First-principles data

| Compound | Symmetry | System | Method | Remark | Result |
|---|---|---|---|---|---|
| Ga-Zn-O in the amorphous phase (Ga:Zn at. ratio 1:5) | - | Zn atom (bonded to 4 O; 3.44 Å from the defect) at an O vacancy (charge 0; the missing O was bonded to 4 Zn; nearest metals Zn at 1.5 Å, Zn at 1.7 Å, Zn at 2.0 Å, Zn at 2.1 Å and Zn at 2.8 Å) | DFT-r2SCAN | not checked against measurements; a learned potential made the glass; with the core hole its sign may differ | Zn 1s XPS binding energy shift (initial-state approximation) referenced to the mean of all Zn sites in the defect-free film -0.43 eV; initial-state contribution to the Zn 1s binding energy shift, referenced to the same atom with no defect present 0.05 eV |
| amorphous Ga2O3 (a-Ga2O3) | - | O atom (bonded to 4 Ga at 1.94 to 2.13 Å), sample 4, generated by quenching, no defect introduced | HSE06 on r2SCAN geometries | such values missed their lab check; a learned potential made the glass | electric quadrupole coupling constant C_Q of the O-17 nucleus -3.13 MHz |
| SiH2* dissociation to SiH* and H* on the Co/Si-terminated CoSi(100) surface with 12.8 preadsorbed Si atoms per nm² | - | 1.17 nm² surface supercell | harmonic transition-state theory on RPBE//rev-vdW-DF2 | the surface itself rearranges; the layer rearranges into a higher form than its reference, and a lower one may exist | log₁₀(k_−1/s⁻¹), reverse step, per site with θ = 1 for each reacting adsorbate, T = 300 °C 9.1 |
| cubic cobalt | Fm-3m | free-standing 1.21 nm thick (100) film, 7-layer slab | r2SCAN on rescaled PBEsol geometries | not checked against measurements | formation energy per atom relative to the parent bulk crystal at 0 K 0.268 eV per atom; (E − E_bulk)/A at 0 K (A the nominal surface area) 2.44 J m-2 |
| cubic titanium mononitride | Fm-3m | free-standing 0.85 nm thick (100) film, 4-layer slab | DFT-r2SCAN | - | DOS at E_F 0.586 states/(eV atom) |
| the reaction N2O* → NO* + N* on Ru(0001) | - | - | rev-vdW-DF2 | not checked against measurements | ΔE of reaction with adsorbates at infinite separation -2.16 eV |
| the aqueous oxidation of the Si-Si bond of Si(SiH3)F2-SiH3 (a cluster model of silicon) by HOCl | - | 3 further explicit waters, etchant at 1 mol/L, multistep oxidation | ωB97M-V/SMD//B3LYP-D4 | this method missed its lab check | gas-phase electronic component of the free-energy barrier at 25 °C 65.5 kJ/mol; continuum solvation contribution to ΔG‡ at 25 °C -60.4 kJ/mol; ΔZPE‡ at 25 °C 3.6 kJ/mol; finite-temperature enthalpy correction to the Gibbs free energy barrier (without ZPVE) at 25 °C -1.2 kJ/mol; entropic contribution (−TΔS‡) to the Gibbs free energy of activation at 25 °C 55.8 kJ/mol |
| aqueous conversion of [InCl4(H2O)2]⁻ (distorted octahedral, singlet) to [InCl4]⁻ (tetrahedral, singlet) | - | water in the balanced reaction taken as liquid | r2SCAN-D4/SMD//B3LYP-D4 with no outer waters | not checked against measurements | standard-state Gibbs free energy change (25 °C) -8.5 kJ/mol |